First-principles data

| crystal | symmetry | theory | result |
|---|---|---|---|
| PtTlPb | F-43m | r2SCAN meta-GGA | magnetization M 0.00 μB/atom |
| scandium arsenate (ScAsO4) | P2_1/c | r²SCAN+rVV10 | formation energy from the elements -2.43 eV per atom |
| Ac2MgTiS6 | P2_1/c | r²SCAN+rVV10 | formation energy from the elements -2.10 eV per atom |
| CePt4In | F-43m | r2SCAN meta-GGA | volumetric mass density 15.53 g/cm^3; cohesive energy (E_coh) 5.72 eV per atom; DOS at EF 0.75 per eV per atom |